B4PAs2Sb in Pmm2, orthorhombic, N(P) center, sublattice concentration 1/8 by PBEsol -> substitution energy E_sub 2.12 eV
hawleyite (CdS), Pd(Cd) center, sublattice concentration 1/16 by PET-OMat-S+D3(BJ) (machine-learned potential) -> substitution energy E_sub 2.37 eV
ScInGe2O7 in C2, monoclinic, Ca(Sc) center, sublattice concentration 1/4 by SevenNet-l3i5 (machine-learned potential) -> substitution energy E_sub 2.66 eV
In4BiTe2 in I41/amd, tetragonal, Sn(Bi) center, sublattice concentration 1/4 by PBEsol (remark: doubtful) -> substitution energy E_sub 0.08 eV
Li5AlS4 in P21/m, Ge substituting for Al, 1 in 4 by PBEsol+D3(BJ) (remark: doubtful: it includes the strain energy of another functional's geometry) -> substitution energy E_sub 2.98 eV
HfTiSe3Te in P3m1, I substituting for Te, 1 in 4 by HSE06+D3(BJ) (remark: doubtful: it includes the strain energy of another functional's geometry) -> substitution energy E_sub -0.45 eV
Ga3Al4P7 in Imm2, In substituting for Al (site 1 of 2), 1 in 8 by WC (remark: doubtful: it includes the strain energy of another functional's geometry) -> substitution energy E_sub 0.87 eV
ordered HfSe1.5Te0.5 in P3m1, trigonal, Sb(Te) center (site 1 of 2), sublattice concentration 1/8 by HSE06+D3(BJ) (remark: doubtful: it includes the strain energy of another functional's geometry) -> substitution energy E_sub 1.60 eV
Cs2AuBi in Cmcm, Te substituting for Bi, 1 in 8 by HSE06 (remark: doubtful: it includes the strain energy of another functional's geometry) -> substitution energy E_sub -0.26 eV
In4Ga3P3As4 in Cm, Zn substituting for In (next to 3 As and 1 P), 1 in 12 by r2SCAN+D3(BJ)-ATM -> substitution energy E_sub 0.45 eV
In3Ga3Al2P8 in P222, B substituting for Al, 1 in 4 by r2SCAN-L (remark: doubtful: it includes the strain energy of another functional's geometry) -> substitution energy E_sub 2.02 eV
Ti2CuAl in P3m1, trigonal, Si(Al) center (next to 6 Al, 3 Cu and 3 Ti), sublattice concentration 1/8 by r2SCAN -> substitution energy E_sub 0.22 eV